Simulation summary

| crystal | space group | system | method | remark | result |
|---|---|---|---|---|---|
| TiMoN(110) surface | I4₁md | slab thickness = 7.4 Å | r2SCAN | - | DOS within ~0.2 eV of E_F 0.777 states/eV per atom |
| PbCd₃SSe₃ | Pmm2 | neutral lead on the sulfur site (PbS), 32-atom simulation cell, with respect to the elemental phases | PET-OMAD-S (machine-learned potential) | - | ΔE_f 2.41 eV |
| MnFe₂PtNi₂ | Pm | lithium at the nickel position (LiNi) (next to 6 Fe, 2 Mn, 3 Ni and 1 Pt), with 25% lithium | PBEsol | doubtful: the k-mesh, or the interpolation on it, may be too coarse | net μ_spin per cell 19.49 μB |
| YSc₃In₄N₈ | R3m | - | PBEsol | - | calculated width of the largest electronic gap close to E_F 0.476 eV; calculated energy of the lowest unoccupied state relative to the highest occupied state 0.476 eV |